{"formula": "CH3NH* fragmentation step giving CH3* + NH* on an Al3Sc(111) slab with an Al/Sc mixed termination", "xc": "RPBE//rev-vdW-DF2", "remark": "not checked against measurements", "reaction energy (each species adsorbed separately) [eV]": -0.73}
{"formula": "amorphous SiO2 with 4.1 OH per nm²", "case": "bis(ethylcyclopentadienyl)ruthenium adsorbed on a full inhibitor layer of butanoic acid (bound by nPrCOOH + OH* → C4H7O2* + H2O; 3.4 per nm²), 1.45 nm² cell", "xc": "ωB97M-V//r²SCAN+rVV10", "remark": "not checked against measurements; one patch of a glass that a learned potential made; the slab has a lower form", "molecular adsorption energy (negative if bound) [eV]": -0.99}
{"formula": "gaseous AlH2(hmds)", "case": "name: (bis(trimethylsilyl)amido)dihydridoaluminium", "xc": "ωB97M-V without VV10//ωB97X-D3(BJ)", "remark": "not checked against measurements", "mean static electronic polarizability [Å³]": 23.2}
{"formula": "Ta5GeB2", "sg": "I4/mcm, #140", "case": "r2SCAN structure", "xc": "DFT-r2SCAN", "product ρλ of resistivity and mean free path (constant mean free path, along a) [×10⁻¹⁶ Ω m²]": 18.2, "product ρλ of resistivity and mean free path (constant mean free path, along c) [×10⁻¹⁶ Ω m²]": 21.6, "product ρλ of resistivity and mean free path (constant mean free path, from the conductivity's mean over directions) [×10⁻¹⁶ Ω m²]": 19.2}
{"formula": "amorphous mixed oxide of indium, gallium and zinc in the atomic proportions 4:2:3", "case": "O atom (bonded to 2 Ga and 2 Zn; 3.75 Å from the defect) at an O vacancy (charge +2; the missing O was bonded to 2 In, 1 Ga and 1 Zn; nearest metals Ga at 2.0 Å, In at 2.1 Å, In at 2.5 Å, Zn at 2.6 Å and Zn at 3.2 Å)", "xc": "DFT-r2SCAN", "remark": "not checked against measurements; a learned potential made the glass; without the cell's charged background, about 0.2 eV higher per unit of positive charge; with the core hole its sign may differ", "initial-state O 1s binding-energy shift (relative to its element's mean in the defect-free film) [eV]": 0.45, "initial-state O 1s binding-energy shift (relative to the same atom without the defect) [eV]": 0.04}
{"formula": "single Ta atom on unsupported 1H-phase MoS2 monolayer with one substitutional O at an upper-face S site", "xc": "rev-vdW-DF2 on r²SCAN+rVV10 geometries", "remark": "not checked against measurements; a trap on the path costs more to leave; from below, a trap on the path costs more to leave", "barrier to pass through the sheet from where it lands (from above) [eV]": 2.24, "barrier to pass through the sheet from where it lands (from below) [eV]": 1.22}
{"formula": "elementary step Ru(C2H5)Cl(CO)3* + * → Ru(C2H4)Cl(CO)3* + H* on RuAl(100) with Al termination", "xc": "rev-vdW-DF2", "remark": "this method missed its lab check", "activation barrier from the adsorbed reactant [eV]": 1.59}
{"formula": "initially bare m-HfO2(-111) after adsorption of 3.1 HF/nm²", "case": "removal of one surface atom as H2O(g), 1.31 nm² cell", "xc": "rev-vdW-DF2//r²SCAN+rVV10", "remark": "not checked against measurements; a rebuilt layer, which a real surface needn't reach; an upper bound", "removal energy (at the easiest site found, with any ligands taken from the surface) [eV]": 1.38}
{"formula": "reaction MoH2Cp2* → MoH2(Cp)* + (Cp)* on Mo(110) precovered with 11.4 O per nm²", "case": "1.75 nm² cell", "xc": "rev-vdW-DF2", "remark": "this method missed its lab check on clean surfaces' barriers; the layer has a lower arrangement that the search missed; the barrier may be far too high, as the path may not begin at the reactant's lowest pose", "activation barrier from the adsorbed reactant [eV]": 1.90, "energy of the transition state relative to the gas-phase reactant [eV]": -0.09}
{"formula": "rock-salt MgO", "case": "vacant Mg site complexed with Li incorporated on the Mg sublattice, in its lowest form at each charge", "xc": "DFT-r2SCAN", "remark": "the supercell may bias an open shell's anisotropy; not checked against measurements", "slope of the formation energy with tensile biaxial strain in the (001) plane (charge 0, minimum over orientations) [meV/%]": -90, "slope of the formation energy with tensile biaxial strain in the (001) plane (charge 0, maximum over orientations) [meV/%]": 19, "slope of the formation energy with tensile strain under uniaxial stress along [110] (charge 0, minimum over orientations) [meV/%]": -43, "slope of the formation energy with tensile strain under uniaxial stress along [110] (charge 0, maximum over orientations) [meV/%]": 51}
{"formula": "monoclinic ZrO2(-111) hydroxylated to 4.5 bridged OH groups/nm²", "case": "Si atom (in SiH2; bonded to 2 H, and to 2 O of the surface) of reacted SiH2Cl2 (split into SiH2 (on O) and 2 × Cl (on Zr)), coverage 0.75 per nm²", "xc": "r²SCAN+rVV10", "remark": "other products may be lower", "shortest bond length Si-H [Å]": 1.45, "longest bond length Si-H [Å]": 1.48, "shortest bond length Si-O (to the surface) [Å]": 1.66, "longest bond length Si-O (to the surface) [Å]": 1.73, "height above the adsorbate-free surface's top heavy atom [Å]": 0.9}
{"formula": "gaseous Sb(SH)2", "case": "name: bis(sulfanyl)antimony", "xc": "ωB97X-D3(BJ)", "Hirshfeld charge on the Sb atom [e]": 0.20, "Hirshfeld charge on each sulfanyl ligand [e]": -0.10, "Hirshfeld spin population on the Sb atom": 0.79, "Hirshfeld spin population on each sulfanyl ligand": 0.11}